DFT results

O-site N dopant in amorphous InGaZnO (In/Ga/Zn = 2/2/1), at an O site originally bonded to Zn at 1.91 Å, In at 2.14 Å, In at 2.18 Å, In at 2.25 Å, Fermi level at the conduction band minimum, against ½N2 and ½O2 / r2SCAN (remark: a learned potential made the glass; not checked against measurements, and a related check on crystals missed; one site in one model) / formation energy at charge +1: 5.54 eV / formation energy at charge -1: 4.47 eV
decomposition of adsorbed Co(C2H5)Cl to adsorbed CoCl and adsorbed C2H5 on the Co(0001) surface / rev-vdW-DF2 / d(Co–C) at the transition state for the bond being cleaved: 2.75 Å / ν_imag of the transition state (magnitude, slab frozen): 146 cm-1 / Bader charge on the adsorbate in the transition state (net): -0.46 e / zero-point energy contribution to the forward activation barrier: -0.03 eV
θ-Al2O3 (C2/m), vacancy of Al next to a vacancy of O, charge -2, spin 1/2, on the Al site with 4 O at a mean 1.77 Å and the O site with 3 Al at a mean 1.83 Å, about Cs symmetry, nucleus: Al with 6 O at 1.84 to 1.96 Å, part of the defect, 4.75 Å from the atom with the most spin / HSE06 (remark: the isotropic part lacks core polarization) / smallest-magnitude principal component of A(²⁷Al): 0.16 MHz / ²⁷Al principal hyperfine constant A_ii (middle in magnitude): -0.68 MHz / ²⁷Al principal hyperfine constant A_ii (largest in magnitude): -0.70 MHz
anatase-phase TiO2 in which zirconium replaces 5 of the titanium atoms in 8 formula units, one quasi-random cell, stress-free, space group P2, the ideal anatase cell's axes a ≤ b / LDA (remark: the same calculation in PBEsol on the r2SCAN+rVV10 structure missed its lab check) / a-axis high-frequency permittivity ε_∞: 5.33 / bb component of the electronic dielectric tensor: 5.33 / ε_∞ (E ∥ c): 4.93
AlBr2I adsorbed on Al-terminated γ-TiAl(110) / r2SCAN+rVV10//rev-vdW-DF2 (remark: the same calculation in rev-vdW-DF2 missed its lab check on binding energies; the slab's lower magnetic state isn't used) / harmonic free energy of adsorption at 10 Pa and 200 °C: -0.94 eV / harmonic free energy of adsorption at 10 Pa and 300 °C: -0.67 eV / harmonic free energy of adsorption at 10 Pa and 400 °C: -0.41 eV
WSe2 (5 ML, AbA BcB AbA CaC AcA stacking), sites lettered from the bottom, anions in capitals / optB86b-vdW (remark: not checked against measurements) / average electrostatic potential at the atoms of layer 2 relative to those of layer 1 (layers numbered from the bottom): -39.2 mV / average electrostatic potential at the atoms of layer 3 relative to those of layer 2 (layers numbered from the bottom): 49.1 mV / average electrostatic potential at the atoms of layer 4 relative to those of layer 3 (layers numbered from the bottom): 49.9 mV / average electrostatic potential at the atoms of layer 5 relative to those of layer 4 (layers numbered from the bottom): -8.2 mV
electron-induced loss of a singly charged hydrogen cation from gas-phase SnH2(PH3) leaving neutral SnH(PH3) and 2 free electrons / ωB97M-V//ωB97X-D3(BJ) (remark: not checked against measurements) / 0 K thermochemical threshold energy: 16.14 eV
the gas-phase dissociative electron attachment e⁻ + YMe2(OH) → YMe(OH) + CH3⁻ / ωB97M-V//ωB97X-D3(BJ) (remark: not checked against measurements) / 0 K thermochemical threshold energy: 2.80 eV